## Ni substituting for Si at the (131) twin boundary in C54 TiSi2, 1.37 solute atoms per nm², with a the shortest axis and c the longest
DFT-PBEsol results
remark: not checked against measurements
segregation energy from the same sort of site in bulk TiSi2 (negative if bound) (most stable site): -1.20 eV